DFT results

## W(110), with half a layer of O in threefold hollows (2×1), surface W atom (bonded to O and 10 W, and to O and Ru of the adsorbate; 1.2 Å below the adsorbate-free surface's top heavy atom) beside reacted RuO4 (split into O2Ru (on W) and 2 × O (on W)), coverage 0.88 per nm²
r²SCAN on r²SCAN+rVV10 geometries results
remark: other products may be lower
Bader atomic charge q(W) in the electronic ground state: 0.74 e
q_Bader(W) with the core hole (hole charge included): 0.17 e